We ran r²SCAN+rVV10 on cubic CuI (111)A covered by orthorhombic Co$_{2}$Si (101), lattice match 2 and found that its shortest nearest-neighbour distance across the interface is 2.35 Å and its interface dipole potential step ΔV is 0.608 eV.

We ran r²SCAN on the Cu/Os interface and found that its interface energy is 1.27 J/m^2 and its interfacial work of separation is 3.51 J/m^2.

We ran r²SCAN on ZrGe in contact with Si (110) and found that its interfacial energy γ is -0.193 J/m^2.

When orthorhombic SrBi$_{2}$Ta$_{2}$O$_{9}$ (100) covered by cubic ZnS (100) is calculated with r²SCAN+rVV10, the shortest nearest-neighbour distance across the interface is 1.97 Å and the interface dipole potential step ΔV is 0.821 eV.